With PBEsol, we obtain for the (10-10) surface of Mg2Ga (space group P-62m) (t_film = 9.4 Å) an electron work function of 3.40 eV.
With PBEsol, we obtain for the (11-20) surface of Co4PtNi2 (space group R3m) (5.1 Å film) (remark: doubtful: the cell isn't fully relaxed) an electron work function of 4.66 eV.
Calculations on the (110) surface of LaAu2 (space group Imma) (t_film = 3.9 Å) with HSE06 yield an electron work function of 3.24 eV.
With HSE06, we obtain for the (001) surface of BaPd8P2 (space group C2/m) (t_film = 7.5 Å) an electron work function of 4.76 eV.
With r²SCAN, we obtain for the (010) surface of CoPTe (space group P21/c) (t_film = 14.4 Å) an electron work function of 4.80 eV.
With r²SCAN, we obtain for the (10-10) surface of ZrCu2Ga (space group P63/mmc) (7.2 Å film) an electron work function of 3.86 eV.
Calculations on the (100) surface of BaMgPt2Al (space group I-4m2) (t_film = 8.6 Å) with r²SCAN yield an electron work function of 3.26 eV.
With rev-vdW-DF2, we obtain for the (11-20) surface of HfTi2C2N (space group P3m1) (t_film = 9.3 Å) an electron work function of 3.79 eV.
With LDA, we obtain for P replacing S (P_S) (next to 1 Ti and 2 Zr) in a sheet of ordered Zr0.75Ti0.25S2 (1 in every 24 substituted) (remark: doubtful) an electron work function of 6.59 eV.
Calculations on the (110) surface of TiNiZnIn (space group F-43m) (t_film = 6.6 Å) with WC yield an electron work function of 4.22 eV.
With PBEsol, we obtain for the (11-20) surface of SrMgPdAg (space group R3m) (t_film = 9.2 Å) an electron work function of 3.51 eV.
With PBEsol, we obtain for the (001) surface of Ti5Se4 (space group I4/m) (t_film = 6.9 Å) an electron work function of 3.69 eV.
Calculations on the (11-20) surface of PtAg2Cu3 (space group R3m) (4.1 Å film) with HSE06 yield an electron work function of 4.40 eV.
With HSE06, we obtain for the (101) surface of Ni2AuIn2 (space group P4/mbm) (12.0 Å film) an electron work function of 4.28 eV.
Calculations on the (100) surface of Nb2Rh5Pt5 (space group C2/m) (t_film = 5.2 Å) with r²SCAN yield an electron work function of 4.67 eV.
Calculations on the (10-10) surface of Zr3Ir2RhGa3 (space group P-62m) (t_film = 18.6 Å) with HSE06 yield an electron work function of 4.11 eV.